## tetragonal AgMgBeAlTe4 (I-4, No. 82)
hybrid DFT (HSE06) results
formation enthalpy: -0.62 eV per atom